First-principles data

crystal & symmetry & method & rigidity modulus [GPa] & Young's modulus E [GPa] \\
\hline
BaSe2S & Cmm2 & r²SCAN+rVV10 & 25 & 62 \\
NaFe$_4$In$_5$Mo$_6$O$_{32}$ & P1 & r²SCAN+U & 37 & 97 \\